r²SCAN predicts that In-doped wurtzite CdSe (P6₃mc) with In on 2.78% of the Cd sites (4.9×10²⁰ cm⁻³) (neutral impurity under periodic boundary conditions, site-symmetry group 3m, cell constrained to the undoped r2SCAN+rVV10 lattice) (remark: not checked against measurements) has an average In nearest-neighbor distance of 2.631 Å, a shortest distance from In to an atom in its first coordination shell of 2.630 Å, a max. In NN distance of 2.636 Å, a distance of In from the ideal lattice position of 0.00 Å and an avg. NN bond length of the replaced host atom (undoped) of 2.642 Å.